Computed values

formula  system  functional  remark  result
oxygen vacancy in amorphous mixed Ga–Zn oxide, metal ratio Ga:Zn = 1:2  number of atoms: 156, sample index: 2, Fermi level: CBM, reference: ½O₂  HSE06  a learned potential made the glass; not checked against measurements; corrected for the glass's own relaxation  formation energy of the most favorable site in the 0 charge state 2.98 eV
vapor-phase conversion of InF₃ and SiH₃ into InF₂ and SiH₃F by an abstraction mechanism  -  ωB97X-D3(BJ)  -  S(products) − S(reactants) at 298 K and 1 bar 3.6 J/(mol K); reaction zero-point energy change ΔE_ZPE 10.1 kJ/mol